Cu15TiMo8O32 (P1) by r²SCAN (remark: the magnetic order is undecided) -> maximum on-site magnetic moment 0.37 μB, μ_0M_s 0.02 T, energy gain of the FM state over the most stable alternative spin configuration 0.0 meV per magnetic atom
Y36W5SbO72 (P-1) by r²SCAN (remark: the magnetic order is undecided) -> maximum on-site magnetic moment 0.05 μB, μ_0M_s 0.01 T, spin polarization ratio at the Fermi energy (absolute value) 65 %
Ca8Mn15CoSb16 (Cm) by r2SCAN+rVV10 -> maximum on-site magnetic moment 4.22 μB, μ_0M_s 0.08 T, energy gain of the FM state over the most stable alternative spin configuration -217 meV per magnetic atom
La5Sb3 (P63/mcm) by r2SCAN+rVV10 (remark: the magnetic order is undecided) -> maximum on-site magnetic moment 0.29 μB, μ_0M_s 0.07 T, spin polarization ratio at the Fermi energy (absolute value) 16 %, energy gain of the FM state over the most stable alternative spin configuration 1 meV per magnetic atom
Ca1 Ni1 O8 Pd3 (R-3m) by r2SCAN+U -> maximum on-site magnetic moment 1.72 μB, μ_0M_s 0.00 T, energy gain of the FM state over the most stable alternative spin configuration -2 meV per magnetic atom
V2Se3S (Pm) by r2SCAN+rVV10 -> maximum on-site magnetic moment 1.18 μB, μ_0M_s 0.22 T, spin polarization ratio at the Fermi energy (absolute value) 61 %, energy gain of the FM state over the most stable alternative spin configuration 5 meV per magnetic atom
CrNi4 (I4/m) by r²SCAN -> maximum on-site magnetic moment 2.36 μB, μ_0M_s 0.00 T, spin polarization ratio at the Fermi energy (absolute value) 0.00 %, energy gain of the FM state over the most stable alternative spin configuration -108 meV per magnetic atom
ScZr2Sb (P42/mmc) by r²SCAN (remark: the magnetic order is undecided) -> maximum on-site magnetic moment 0.07 μB, μ_0M_s 0.01 T, spin polarization ratio at the Fermi energy (absolute value) 0.00 %, energy gain of the FM state over the most stable alternative spin configuration 0.0 meV per magnetic atom